Calculated properties

formula  space group  functional  result
CoFeTe4  P2_1/c  r²SCAN  d_NN(Co–Te) 2.62 Å; d_NN(Fe–Te) 2.67 Å
Ba4AgSbI2  P2/m  r2SCAN+rVV10  d_NN(Ba–Ag) 3.35 Å; d_NN(Ba–Sb) 3.41 Å; d_NN(Ba–I) 3.61 Å
KCu2(SO4)2(OH)2  C2/m  r²SCAN  d_NN(H–O) 0.97 Å; d_NN(S–O) 1.45 Å; d_NN(Cu–O) 1.86 Å; d_NN(K–O) 2.72 Å
BaMg2IrAl  P4/mmm  r²SCAN  d_NN(Ir–Al) 2.42 Å; d_NN(Mg–Ir) 2.56 Å; d_NN(Ba–Mg) 3.52 Å
Sr2NiSi  R3m  r2SCAN+rVV10  d_NN(Ni–Si) 2.38 Å; d_NN(Sr–Ni) 3.15 Å; d_NN(Sr–Si) 3.15 Å
MgCoFeO4  P4_122  r2SCAN+U  d_NN(Co–O) 1.93 Å; d_NN(Mg–O) 1.96 Å; d_NN(Fe–O) 2.02 Å
Zr3CoP2  P2_1/m  r²SCAN  d_NN(Co–P) 2.20 Å; d_NN(Zr–Co) 2.51 Å; d_NN(Zr–P) 2.66 Å
V6Ru5Pt  Immm  r²SCAN  d_NN(V–Ru) 2.57 Å; d_NN(V–Pt) 2.65 Å